crystal  space group  functional  low-frequency dielectric constant  experiment
TiWO5  P4/n  r2SCAN+U  20.3  -
Gd3Al5O12 garnet  -  r2SCAN, with HSE06's ε∞  11.5  -
Zn2I5Cl  C2  r2SCANh  7.0  -
Na2W2O7  Ima2  r2SCAN  26.1  Na2W2O7 (Cmce): static permittivity 8.1 (ceramic, microwave frequency)
NaTaWO6  P3  r2SCANh  14.9  -
MgZn2As2  P-3m1  HSEsol  26.9  -
Lu2ZrO5  Cmcm  r2SCAN0  10.8  -
γ-WO3  -  r2SCAN+U  77.3  static permittivity 300
CuBSe2  Pna21  HSE06  8.5  -
Si(BO3)F  R3  r2SCAN  3.0  -
keatite SiO2  -  r2SCAN  4.3  SiO2 (amorphous, vitreous silica): static permittivity 3.8 (293 K)
LiLuF4  P4/nbm  r2SCAN  8.5  -
Sr3Lu4O9  P2/m  r2SCAN0  11.3  -
CuTiF6  P2/c  r2SCAN+U+rVV10, with HSE06's ε∞  10.6  -
InSb2S4Cl  C2/m  r2SCAN+rVV10  53.0  -
Rb4NaLu3Ta2O12  P2  r2SCANh  12.3  -